We ran PBEsol on tetragonal MgH2 (under uniaxial strain of -1% in the [110] direction) (remark: doubtful) and found that its longitudinal stress in uniaxial tension (+) or compression (−) is -1.058 GPa.